Simulation summary

## amorphous SiO2 with 4.1 F/nm², ligand transfer F* + GeCl4 → Cl* + GeFCl3, which hands Cl to a top Si atom (originally bonded to 3 O and 1 F), in-plane supercell area: 1.45 nm2
ωB97M-V//r²SCAN+rVV10 with a CCSD(T) cluster correction results
remark: not checked against measurements; one patch of a glass that a learned potential made; the surface is metastable, as it has a lower form
initial-state adsorption energy E_ads (negative values indicate binding): -0.57 eV
overall reaction energy, separated reactants to separated products: 0.69 eV
energy change from the separated reactants to the products as adsorbed, desorption not included: 0.53 eV
desorption energy (E_des) of the gas-phase product: 0.16 eV